First-principles data

Calculations on CoPt(001) on a MoB(001) substrate with r2SCAN+rVV10 yield a work of separation W_sep of 4.66 J/m^2, a shortest interatomic distance across the interface of 1.96 Å and a CPD of -0.31 eV.
Calculations on amorphous Lu0.7Zr0.3O1.65 on monolayer MoSe2 with r2SCAN with hybrid band edges (remark: a learned potential made the glass; this method failed its lab check) yield an E_c(Lu0.7Zr0.3O1.65) - E_c(MoSe2) of 2.535 eV and an E_v(MoSe2) - E_v(Lu0.7Zr0.3O1.65) of 1.491 eV.
Calculations on a VPt/O-terminated diamond(111) Schottky contact with r2SCAN with HSE06 band edges (remark: this method failed its lab check) yield an electron barrier height of 3.44 eV and a hole barrier height of 1.86 eV.
Calculations on a HgIn(01-12) contact to RbDyS2(10-14) with r2SCAN+rVV10 with HSE06 band edges (remark: this method failed a lab check: a barrier's change between two metals on one substrate; 4f levels left out) yield an electron barrier height of 0.86 eV and a hole barrier height of 2.28 eV.